Within r²SCAN, HgIn4P4S (R3m) is found to have an average volume per atom of 25.8 Å³/atom.